## amorphous In-Zn oxide (In:Zn = 1:1), O atom (bonded to 3 In and 1 Zn; 2.71 Å from the defect) at an O vacancy holding two H (charge +2; as one H on metal and a hydroxyl; the missing O was bonded to 2 In and 2 Zn; nearest metals Zn at 1.9 Å, In at 2.1 Å, Zn at 2.6 Å, In at 3.0 Å and In at 3.6 Å)
r²SCAN results
remark: not checked against measurements; a learned potential made the glass; without the cell's charged background, about 0.2 eV higher per unit of positive charge; with the core hole its sign may differ
initial-state O 1s binding energy relative to the average for oxygen in the defect-free film: 0.37 eV
ΔEB(O 1s, initial state) with respect to the same site in the defect-free cell: 0.18 eV

## the reactant complex of the gas-phase abstraction Co(tmeda)Cl2 + NH2 → Co(CH3N(CH3)CH2CHN(CH3)CH3)Cl2 + NH3, triplet; tmeda: tetramethylethylenediamine
PW6B95-D3(BJ)//ωB97X-D3(BJ) results
remark: not checked against measurements; spin-contaminated
H_rel (298 K, separated reactants as zero): -39.3 kJ/mol